Computed values

r²SCAN with HSE06 band edges predicts that interstitial Zn in ilmenite-type ZnGeO3 in R-3 (in the growth that favours it most) (remark: further charges may be stable) has a defect formation energy at the valence band maximum (q = +1) of 0.29 eV.
r²SCAN with HSE06 band edges predicts that interstitial F in Mg2(SeO3)F2 in Pnma (in the growth that favours it most) has a defect formation energy at the valence band maximum (q = +1) of 0.72 eV.